First-principles data

[DFT-r2SCAN] InGaZnO₄ (amorphous, low density, 5.24 g/cm³), O atom (bonded to 2 In and 1 Ga; 3.69 Å from the defect) at an O vacancy holding one H (charge -1; as H on metal; the missing O was bonded to 2 Ga and 1 Zn; nearest metals Ga at 1.4 Å, Ga at 1.4 Å, Zn at 1.9 Å, Ga at 3.8 Å and In at 3.8 Å) (remark: not checked against measurements; a learned potential made the glass; metals trap two of the electrons, and in HSE06 such forms are almost never as stable as charge +1; without the cell's charged background, about 0.2 eV higher per unit of positive charge; with the core hole its sign may differ): initial-state contribution to the O 1s binding energy shift from the average over O atoms in the defect-free film = 0.24 eV, O 1s binding energy shift without final-state effects, relative to the same atom in the absence of the defect = -0.07 eV
[rev-vdW-DF2] the reaction Ru(acac)(CO)* → Ru(acac)* + CO* on Ru(0001), acac: acetylacetonate (remark: this method puts whole depositions too far uphill): surface reaction energy ΔE, each adsorbate in its own cell = 0.16 eV